Simulation summary

Crystal  Space group  Functional  Volume [Å³ per atom]
BaPtZn  P63/mmc  DFT (r2SCAN)  26.1